Simulation summary

GGA-PBEsol gives Ti2Ni3Si (P63/mmc) a bulk modulus of 202 GPa. r2SCAN+rVV10 predicts that NaCl-type PaAs has a bulk modulus of 127 GPa. GGA-PBEsol gives La$_2$Cu$_2$In intermetallic (P4/mbm) a bulk modulus of 66 GPa. r2SCAN+rVV10 gives Sr$_2$Al$_2$SiO$_7$ (P2$_1$) a bulk modulus of 108 GPa. r²SCAN gives Y2RhZn (P21/m) a bulk modulus of 78 GPa. r2SCAN+rVV10 predicts that MgBr2 (R-3m) has a bulk modulus of 21 GPa. r2SCAN+U gives FeAlO(PO$_4$) (P2$_1$/c) a bulk modulus of 91 GPa. r2SCAN+U predicts that the lithium nickel iron oxide Li$_5$Ni$_2$Fe$_5$O$_{12}$ (Cm) has a bulk modulus of 155 GPa. r²SCAN predicts that the zirconium osmium arsenide ZrOsAs (Pnma) has a bulk modulus of 216 GPa. r2SCAN+rVV10 predicts that Ga$_5$As$_3$Te$_3$ (Pc) has a bulk modulus of 52 GPa. r2SCAN+rVV10 predicts that TeSe$_5$ (C2) has a bulk modulus of 22 GPa. r2SCAN+rVV10 predicts that the magnesium aluminum selenide MgAl$_2$Se$_4$ (R$\bar{3}$m) has a bulk modulus of 37 GPa. GGA-PBEsol predicts that YZrSn intermetallic (I4/mmm) has a bulk modulus of 81 GPa. r2SCAN+rVV10 gives AuInSe2 (I-42m) a bulk modulus of 27 GPa. r²SCAN gives arsenopyrite-type RuSbTe (P2$_1$/c) a bulk modulus of 118 GPa. r²SCAN gives cubic SrNbO$_3$ a bulk modulus of 190 GPa. r2SCAN+rVV10 predicts that the barium indium selenide BaIn$_2$Se$_4$ (Fddd) has a bulk modulus of 32 GPa. r²SCAN predicts that PbBi$_8$Ge$_5$O$_{24}$ (I$\bar{4}$) has a bulk modulus of 50 GPa. r²SCAN predicts that the terbium palladium arsenide TbPdAs (Pnma) has a bulk modulus of 115 GPa. r²SCAN predicts that γ-titanium aluminide has a bulk modulus of 115 GPa. As measured, TiAl (γ, P4/mmm) has a bulk modulus of 110 GPa (298 K). r2SCAN+rVV10 gives AlSbI$_6$ (C2/m) a bulk modulus of 9 GPa. r²SCAN gives Ag$_{16}$Cd$_8$RhSi$_7$O$_{32}$ (P1) a bulk modulus of 80 GPa. r2SCAN+rVV10 predicts that Cs$_2$CO$_3$ (cesium carbonate) (P2$_1$/c) has a bulk modulus of 26 GPa. r²SCAN gives Ba3BiO (Pm-3m) a bulk modulus of 41 GPa. r²SCAN gives NbMo$_2$Re intermetallic (Immm) a bulk modulus of 273 GPa. r²SCAN predicts that Sr7Ti6Ir2NbO24 (P1) has a bulk modulus of 164 GPa. r²SCAN gives DyMg2Cu9 (P63/mmc) a bulk modulus of 114 GPa. r2SCAN+rVV10 gives Zn2PN3 (Cmc21) a bulk modulus of 200 GPa. LDA predicts that Ti5Rh6Al (Immm) has a bulk modulus of 226 GPa. r²SCAN gives the calcium aluminum germanide Ca$_3$Al$_2$Ge$_2$ (Immm) a bulk modulus of 51 GPa. r²SCAN gives the thulium rhodium antimonide TmRhSb (Pnma) a bulk modulus of 126 GPa. r2SCAN+rVV10 gives La$_3$Sc intermetallic (Pm$\bar{3}$m) a bulk modulus of 32 GPa.